crystal	symmetry	functional	result
CaTiIr2Ge	I-4m2, tetragonal	DFT (r2SCAN)	imaginary part of the interband dielectric function at 0.5 eV 35; imaginary part of the interband dielectric function at 0.75 eV 23; imaginary part of the interband dielectric function at 1 eV 24; imaginary part of the interband dielectric function at 1.25 eV 22; imaginary part of the interband dielectric function at 1.5 eV 16; imaginary part of the interband dielectric function at 2 eV 13
Mg3Ir5B2	P4/mbm, tetragonal	DFT (r2SCAN)	imaginary part of the interband dielectric function at 0.5 eV 61; imaginary part of the interband dielectric function at 0.75 eV 33; imaginary part of the interband dielectric function at 1 eV 21; imaginary part of the interband dielectric function at 1.25 eV 12; imaginary part of the interband dielectric function at 1.5 eV 13; imaginary part of the interband dielectric function at 2 eV 11
Bi3SbAs4	Pm-3m, cubic	r2SCAN+rVV10	imaginary part of the interband dielectric function at 3 eV 2.5; imaginary part of the interband dielectric function at 5 eV 0.53
sodium zinc antimonide (NaZnSb)	P4/nmm, tetragonal	DFT (r2SCAN)	imaginary part of the interband dielectric function at 3 eV 15; imaginary part of the interband dielectric function at 5 eV 10